{"compound": "2H-WS2 (P63/mmc) with Fe on 4.17% of the W sites (7.7×10²⁰ cm⁻³)", "system": "bulk layered crystal, periodic array of neutral dopants, at the undoped r2SCAN+rVV10 lattice, site symmetry -6m2, no spin-orbit coupling", "method": "LAK on r2SCAN+rVV10 geometries", "remark": "not checked against measurements; another form is close in energy, and other methods may prefer it", "energy of the conduction valley at 0.25 of the way from K to H relative to the band edge (undoped host) [eV]": 0.164}
{"compound": "hexagonal 2H-MoSe2 (P63/mmc) with Se sites 1% occupied by Te (3.2×10²⁰ dopants/cm³)", "system": "bulk layered crystal, periodic array of neutral dopants, at the undoped r2SCAN+rVV10 lattice, no spin-orbit coupling", "method": "r2SCAN on r2SCAN+rVV10 geometries", "remark": "not checked against measurements", "energy of the conduction valley at 0.25 of the way from K to H relative to the band edge (undoped host) [eV]": 0.179, "change on doping in the energy of the conduction valley at 0.25 of the way from K to H relative to the band edge [eV]": 0.010, "depth of the valence valley at K below the valence band edge (undoped host) [eV]": 0.323, "change on doping in the depth of the valence valley at K below the valence band edge [eV]": -0.005}